First-principles data

Compound & Symmetry & System & observed & Method & Calculated E_gap [eV] \\
\hline
SrPSe3 & P21/c & +1.5% biaxial strain in the (001) plane, other dimensions held & - & HSE06@PBE & 3.1 \\
BaO6PbTi2 & Imm2, orthorhombic & - & - & PBE0 & 4.5 \\
MoPdSi2 & P2_1, monoclinic & - & - & r2SCAN & 0.0 \\
ordered ScIn0.5Ga0.5O3 & R3, rhombohedral & ε_biax = +1.5% in the (0001) plane, all other strains zero & - & HSE06 & 4.4 \\
PtS4Zr & P2/m, monoclinic & - & - & GW (G₀W₀@PBE) & 1.2 \\
ScTaO4 & P21 & +1% uniaxial strain along [100] & - & PBE0 & 5.4 \\
NbW5 & Cmmm, orthorhombic & - & - & rev-vdW-DF2 & 0.0 \\
Sr2PbZrO6 & P4/mmm & at 4.5 GPa & - & HSE06@PBE & 2.2 \\
tungsten dioxide & I4_1/amd, tetragonal & - & - & HSE06 & 0.0 \\
antimony telluride & - & two-dimensional crystal, isotropic in-plane strain of -2% & - & HSE06@PBE & 1.1 \\
C3Ge3HfPb5 & P3m1, trigonal & 8 GPa & - & PBEsol & 0.0 \\
ordered MgS0.5Se0.5 & R-3m, rhombohedral & +2.4% (11-20) biaxial strain & - & HSE06@PBE & 2.7 \\
rock-salt CaS & Fm-3m & +2.4% biaxial strain in the (111) plane & unstrained CaS (NaCl type, Fm-3m): band gap 4.43 eV (single crystal, 2 K, indirect, X conduction band to Γ valence band) & GW (G₀W₀@PBE) & 4.1 \\
Hf2S3Se & P3m1 & - & - & HSE06 & 1.3 \\
CuI2 & P4/mmm & - & - & GFN1-xTB (tight binding) & 0.0 \\
CrMoRu6 & Pmm2, orthorhombic & fixed CrMoNi6 cell & - & PBE & 0.0 \\